Computed values

1. O vacancy with added N near the amorphous HfO2/amorphous In2O3 interface, in the amorphous HfO2, 2.0 Å away from interface 1: HISS (remark: one site in one model; shallow levels aren't counted; the passivant doesn't stay bonded at the defect; the defect moves or rebonds away from this site; includes a wider rearrangement of the stack; a more oxidized form may be more stable) stable charge state at the a-In2O3 VBM 5 e, defect charge state with the Fermi level at the conduction band edge of amorphous In2O3 -1 e